First-principles data

## RuSeS (P213), point defect V(Se)
the study of a defect in HSE06 (with r2SCAN's lattice and size correction) results
ΔE between deepest V_Se level and nearest band edge (HSE06): 0.82 eV
depth of the defect donor level from the conduction band edge (HSE06 hybrid functional): 0.82 eV

## PtSnSe (P213), point defect V(Se)
a hydrogen-like model (on r2SCAN's band mass) results
remark: a hydrogen-like estimate
ΔE between deepest V_Se level and nearest band edge (HSE06): 0.09 eV
depth of the defect donor level from the conduction band edge (HSE06 hybrid functional): 0.02 eV